First-principles data

| compound | system | functional | remark | result |
|---|---|---|---|---|
| gas-phase reaction [GaCl2(OtBu)]2 → 2 GaCl2(OtBu) | - | a collision-limit estimate on PBE0-D3(BJ) | not checked against measurements | upper bound on log10(k∞/s⁻¹) at 200 °C -5.5; upper bound on log10(k∞/s⁻¹) at 300 °C -0.9; upper bound on log10(k∞/s⁻¹) at 400 °C 2.3 |
| the gas-phase reaction [Mg(NHtBu)2]2 → 2 Mg(NHtBu)2 | - | a collision-limit estimate on ωB97M-V//PBE0-D3(BJ) | not checked against measurements | upper bound on log10(k∞/s⁻¹) at 200 °C -7.0; upper bound on log10(k∞/s⁻¹) at 300 °C -2.0; upper bound on log10(k∞/s⁻¹) at 400 °C 1.5 |
| the gas-phase reaction [LuH3]2 → 2 LuH3 | - | a collision-limit estimate on CCSD(T)//PBE0-D3(BJ) | not checked against measurements | upper bound on log10(k∞/s⁻¹) at 200 °C -9.4; upper bound on log10(k∞/s⁻¹) at 300 °C -4.4; upper bound on log10(k∞/s⁻¹) at 400 °C -0.9 |
| gas-phase reaction Mo(NtBu)2(OEt)2 → Mo(NtBu)2(OEt) + OEt | - | a collision-limit estimate on PBE0-D3(BJ) | not checked against measurements | upper bound on log10(k∞/s⁻¹) at 200 °C -19.3; upper bound on log10(k∞/s⁻¹) at 300 °C -12.2; upper bound on log10(k∞/s⁻¹) at 400 °C -7.2 |
| gas-phase reaction AlHEt2 → AlHEt + Et | - | a collision-limit estimate on ωB97M-V//PBE0-D3(BJ) | not checked against measurements | upper bound on log10(k∞/s⁻¹) at 200 °C -16.6; upper bound on log10(k∞/s⁻¹) at 300 °C -10.2; upper bound on log10(k∞/s⁻¹) at 400 °C -5.8 |
| gas-phase reaction InMe2(OMe) → InMe(OMe) + Me | - | a collision-limit estimate on ωB97M(2)//PBE0-D3(BJ) | not checked against measurements | upper bound on log10(k∞/s⁻¹) at 200 °C -10.7; upper bound on log10(k∞/s⁻¹) at 300 °C -5.6; upper bound on log10(k∞/s⁻¹) at 400 °C -2.0 |
| gas-phase reaction BHBr2 → BBr2 + H | - | a collision-limit estimate on PBE0-D3(BJ) | not checked against measurements | upper bound on log10(k∞/s⁻¹) at 200 °C -29.1; upper bound on log10(k∞/s⁻¹) at 300 °C -21.0; upper bound on log10(k∞/s⁻¹) at 400 °C -15.4 |
| gas-phase reaction MnI(CO)5 → MnI(CO)4 + CO | - | a collision-limit estimate on CCSD(T)//PBE0-D3(BJ) | not checked against measurements | upper bound on log10(k∞/s⁻¹) at 200 °C 4.5; upper bound on log10(k∞/s⁻¹) at 300 °C 6.9; upper bound on log10(k∞/s⁻¹) at 400 °C 8.6 |
| the gas-phase reaction BH2(NHMe) → BH2 + NHMe | - | a collision-limit estimate on ωB97M(2)//PBE0-D3(BJ) | not checked against measurements | upper bound on log10(k∞/s⁻¹) at 200 °C -44.9; upper bound on log10(k∞/s⁻¹) at 300 °C -33.7; upper bound on log10(k∞/s⁻¹) at 400 °C -25.9 |
| gas-phase reaction SiCl2(SMe2) → SiCl2 + Me2S | - | a collision-limit estimate on r²SCAN-D4//PBE0-D3(BJ) | not checked against measurements | upper bound on log10(k∞/s⁻¹) at 200 °C 8.8; upper bound on log10(k∞/s⁻¹) at 300 °C 10.3; upper bound on log10(k∞/s⁻¹) at 400 °C 11.4 |
| gas-phase reaction TiI → Ti + I | - | a collision-limit estimate on ωB97M(2)//PBE0-D3(BJ) | not checked against measurements; a ground state's spin is unsure | upper bound on log10(k∞/s⁻¹) at 200 °C -16.2; upper bound on log10(k∞/s⁻¹) at 300 °C -10.9; upper bound on log10(k∞/s⁻¹) at 400 °C -7.1 |
| gas-phase reaction Sc(hmds)3 → Sc(hmds)2 + hmds | hmds: bis(trimethylsilyl)amido | a collision-limit estimate on r²SCAN-D4//PBE0-D3(BJ) | not checked against measurements | upper bound on log10(k∞/s⁻¹) at 200 °C -25.9; upper bound on log10(k∞/s⁻¹) at 300 °C -17.4; upper bound on log10(k∞/s⁻¹) at 400 °C -11.5 |
| the gas-phase reaction BF(OH)2 → BF(OH) + OH | - | a collision-limit estimate on CCSD(T)//PBE0-D3(BJ) | not checked against measurements | upper bound on log10(k∞/s⁻¹) at 200 °C -49.7; upper bound on log10(k∞/s⁻¹) at 300 °C -37.8; upper bound on log10(k∞/s⁻¹) at 400 °C -29.4 |
| the gas-phase reaction ZrCp2Et2 → ZrCp2Et + Et | - | a collision-limit estimate on ωB97M-V//PBE0-D3(BJ) | not checked against measurements | upper bound on log10(k∞/s⁻¹) at 200 °C -4.4; upper bound on log10(k∞/s⁻¹) at 300 °C -0.1; upper bound on log10(k∞/s⁻¹) at 400 °C 2.9 |
| gas-phase reaction TiF4 → TiF3 + F | - | a collision-limit estimate on ωB97M-V//PBE0-D3(BJ) | not checked against measurements | upper bound on log10(k∞/s⁻¹) at 200 °C -41.8; upper bound on log10(k∞/s⁻¹) at 300 °C -31.4; upper bound on log10(k∞/s⁻¹) at 400 °C -24.1 |
| gas-phase reaction IrCp(C2Me2)(CO) → IrCp(CO) + butyne | C2Me2: 2-butyne, butyne: 2-butyne | a collision-limit estimate on ωB97M(2)//PBE0-D3(BJ) | not checked against measurements; a ground state's spin is unsure | upper bound on log10(k∞/s⁻¹) at 200 °C -8.4; upper bound on log10(k∞/s⁻¹) at 300 °C -3.5; upper bound on log10(k∞/s⁻¹) at 400 °C -0.1 |
| gas-phase reaction Sn(NH2)3(NMe2) → Sn(NH2)3 + NMe2 | - | a collision-limit estimate on CCSD(T)//PBE0-D3(BJ) | not checked against measurements | upper bound on log10(k∞/s⁻¹) at 200 °C -8.7; upper bound on log10(k∞/s⁻¹) at 300 °C -3.8; upper bound on log10(k∞/s⁻¹) at 400 °C -0.3 |
| gas-phase reaction [Sc(SiH3)3]2 → 2 Sc(SiH3)3 | - | a collision-limit estimate on CCSD(T)//PBE0-D3(BJ) | not checked against measurements | upper bound on log10(k∞/s⁻¹) at 200 °C -16.7; upper bound on log10(k∞/s⁻¹) at 300 °C -9.8; upper bound on log10(k∞/s⁻¹) at 400 °C -4.9 |
| gas-phase reaction TeMeI → TeMe + I | - | a collision-limit estimate on PBE0-D3(BJ) | not checked against measurements; spin-orbit coupling is treated only roughly | upper bound on log10(k∞/s⁻¹) at 200 °C -3.3; upper bound on log10(k∞/s⁻¹) at 300 °C 0.0; upper bound on log10(k∞/s⁻¹) at 400 °C 2.3 |
| gas-phase reaction Mo(CO)5(CNMe) → Mo(CO)4(CNMe) + CO | CNMe: methyl isocyanide | a collision-limit estimate on r²SCAN-D4//PBE0-D3(BJ) | not checked against measurements | upper bound on log10(k∞/s⁻¹) at 200 °C 0.5; upper bound on log10(k∞/s⁻¹) at 300 °C 3.8; upper bound on log10(k∞/s⁻¹) at 400 °C 6.1 |
| gas-phase reaction W(NtBu)2H2 → W(NtBu)2H + H | - | a collision-limit estimate on r²SCAN-D4//PBE0-D3(BJ) | not checked against measurements | upper bound on log10(k∞/s⁻¹) at 200 °C -19.8; upper bound on log10(k∞/s⁻¹) at 300 °C -13.4; upper bound on log10(k∞/s⁻¹) at 400 °C -8.8 |
| gas-phase reaction [SiH2]2 → 2 SiH2 | - | a collision-limit estimate on CCSD(T)//PBE0-D3(BJ) | not checked against measurements | upper bound on log10(k∞/s⁻¹) at 200 °C -10.6; upper bound on log10(k∞/s⁻¹) at 300 °C -5.8; upper bound on log10(k∞/s⁻¹) at 400 °C -2.5 |
| gas-phase reaction Cr(C6H6)(CO)3 → Cr(CO)3 + C6H6 | - | a collision-limit estimate on PBE0-D3(BJ) | not checked against measurements; a ground state's spin is unsure | upper bound on log10(k∞/s⁻¹) at 200 °C -7.7; upper bound on log10(k∞/s⁻¹) at 300 °C -2.7; upper bound on log10(k∞/s⁻¹) at 400 °C 0.9 |
| the gas-phase reaction CuCl2 → CuCl + Cl | - | a collision-limit estimate on ωB97M(2)//PBE0-D3(BJ) | not checked against measurements | upper bound on log10(k∞/s⁻¹) at 200 °C -9.8; upper bound on log10(k∞/s⁻¹) at 300 °C -5.3; upper bound on log10(k∞/s⁻¹) at 400 °C -2.1 |
| gas-phase reaction [GaH2(OtBu)]2 → 2 GaH2(OtBu) | - | a collision-limit estimate on ωB97M-V//PBE0-D3(BJ) | not checked against measurements | upper bound on log10(k∞/s⁻¹) at 200 °C -1.5; upper bound on log10(k∞/s⁻¹) at 300 °C 2.4; upper bound on log10(k∞/s⁻¹) at 400 °C 5.1 |
| gas-phase reaction RhCp(CO)(OH2) → RhCp(OH2) + CO | - | a collision-limit estimate on CCSD(T)//PBE0-D3(BJ) | not checked against measurements | upper bound on log10(k∞/s⁻¹) at 200 °C -4.2; upper bound on log10(k∞/s⁻¹) at 300 °C -0.2; upper bound on log10(k∞/s⁻¹) at 400 °C 2.6 |
| the gas-phase reaction SiH3(OSiMe3) → SiH3 + OSiMe3 | - | a collision-limit estimate on ωB97M-V//PBE0-D3(BJ) | not checked against measurements | upper bound on log10(k∞/s⁻¹) at 200 °C -40.7; upper bound on log10(k∞/s⁻¹) at 300 °C -30.3; upper bound on log10(k∞/s⁻¹) at 400 °C -23.0 |
| the gas-phase reaction TiCp2(NH2)2 → TiCp2(NH2) + NH2 | - | a collision-limit estimate on CCSD(T)//PBE0-D3(BJ) | not checked against measurements | upper bound on log10(k∞/s⁻¹) at 200 °C -7.6; upper bound on log10(k∞/s⁻¹) at 300 °C -3.1; upper bound on log10(k∞/s⁻¹) at 400 °C 0.0 |
| gas-phase reaction TiCl4(NMe3) → TiCl4 + NMe3 | - | a collision-limit estimate on PBE0-D3(BJ) | not checked against measurements | upper bound on log10(k∞/s⁻¹) at 200 °C 11.6; upper bound on log10(k∞/s⁻¹) at 300 °C 12.8 |
| gas-phase reaction La(NHMe)3 → La(NHMe)2 + NHMe | - | a collision-limit estimate on CCSD(T)//PBE0-D3(BJ) | not checked against measurements | upper bound on log10(k∞/s⁻¹) at 200 °C -19.7; upper bound on log10(k∞/s⁻¹) at 300 °C -12.8; upper bound on log10(k∞/s⁻¹) at 400 °C -8.1 |
| gas-phase reaction InCl2(NEtMe) → InCl(NEtMe) + Cl | - | a collision-limit estimate on ωB97M(2)//PBE0-D3(BJ) | not checked against measurements | upper bound on log10(k∞/s⁻¹) at 200 °C -23.1; upper bound on log10(k∞/s⁻¹) at 300 °C -15.9; upper bound on log10(k∞/s⁻¹) at 400 °C -10.9 |
| gas-phase reaction Ti(CF3)(NMe2)3 → Ti(CF3)(NMe2)2 + NMe2 | - | a collision-limit estimate on r²SCAN-D4//PBE0-D3(BJ) | not checked against measurements; a species has a lower, rearranged form | upper bound on log10(k∞/s⁻¹) at 200 °C -17.2; upper bound on log10(k∞/s⁻¹) at 300 °C -10.5; upper bound on log10(k∞/s⁻¹) at 400 °C -5.8 |